Simulation summary

Calculations on tetragonal MgZnSSe in P-4m2 ((001)-plane biaxial strain: +2%) with PBEsol (remark: without LO-TO splitting) yield a top zone-centre optical mode of 364 cm-1. Calculations on InScAl3N5 in R3m (on the lattice of InGaAl3N5) with r2SCAN (remark: without LO-TO splitting) yield a top zone-centre optical mode of 880 cm-1. Calculations on tetragonal BaSb2O6 in P4/mmm (+2% (001) biaxial strain, out-of-plane dimension fixed) with HSE06 (remark: without LO-TO splitting) yield a top zone-centre optical mode of 900 cm-1. With PET-OMat-S (machine-learned potential), we obtain for tetragonal LaAg4Al2 in I4/mmm (remark: without LO-TO splitting) a top zone-centre optical mode of 324 cm-1. Calculations on orthorhombic HfTi3C2N2 in Pmmm with PBEsol (remark: without LO-TO splitting) yield a top zone-centre optical mode of 717 cm-1. With r2SCAN+D3(BJ), we obtain for TlGaSSe in P63mc (remark: without LO-TO splitting) a top zone-centre optical mode of 296 cm-1. Calculations on cubic LiYPdSi in F-43m with PBEsol (remark: without LO-TO splitting) yield a top zone-centre optical mode of 360 cm-1. With r2SCAN, we obtain for trigonal YTi2N3 in P-3m1 (remark: without LO-TO splitting) a top zone-centre optical mode of 577 cm-1. Calculations on Sr2PtTeO6 in C2/m with PBEsol (remark: without LO-TO splitting) yield a top zone-centre optical mode of 698 cm-1. Calculations on LiLaS2 in R-3m with SevenNet-l3i5 (machine-learned potential) (remark: without LO-TO splitting) yield a top zone-centre optical mode of 259 cm-1. Calculations on AlB2-type ZrB2 in P6/mmm with PBEsol (remark: without LO-TO splitting) yield a top zone-centre optical mode of 786 cm-1. With PET-OMAD-S (machine-learned potential), we obtain for Ga2Se2Te in Immm (remark: without LO-TO splitting) a top zone-centre optical mode of 223 cm-1.